Calculated properties

- monoclinic Co₂Pt₂Cu₃ intermetallic (C2/m, monoclinic), (100) surface, t_film = 10.2 Å: DFT-r2SCAN electronic DOS in a window of about ±0.2 eV centered on the Fermi energy 0.657 states/eV per atom, spin polarisation in the vicinity of the Fermi level -49.19 %, largest atomic spin magnetic moment 2.063 μ_B
- MgLaY intermetallic, thin (100)-oriented layer, t ≈ 8 Å, outermost Mg atoms replaced with Zn: DFT-r2SCAN electronic DOS in a window of about ±0.2 eV centered on the Fermi energy 1.573 states/eV per atom
- orthorhombic YRh₂Bi₂ intermetallic (Pmmn, orthorhombic), (010) surface, t_film = 9.5 Å: TM electronic DOS in a window of about ±0.2 eV centered on the Fermi energy 0.579 states/eV per atom
- Ca2Sn2AsP (P4mm), (110) surface, 5.9 Å film: DFT-PBEsol (remark: doubtful) electronic DOS in a window of about ±0.2 eV centered on the Fermi energy 0.388 states/eV per atom